Stillinger-Weber (force field) predicts that Zn5SSe2Te2 (I-4m2, No. 119) has a bulk modulus of 81 GPa.